| crystal | symmetry | functional | formation energy per atom [eV/atom] |
|---|---|---|---|
| MnRh | Pm-3m | BEEF-vdW | -0.23 |